- SrAuZnGa2 [I-4m2]: r2SCAN meta-GGA volume per atom 20.8 A^3/atom
- C14H24AuKN2O6S2 [P-1]: r²SCAN+rVV10 volume per atom 10.2 A^3/atom